First-principles data

Calculations on double perovskite Ba2ScTaO6 in Fm-3m with LDA yield a volume per atom of 13.4 A^3/atom.
With PET-MAD-S 1.6 (machine-learned potential), we obtain for Pb3Si4Ge7 in R3m a volume per atom of 25.7 A^3/atom.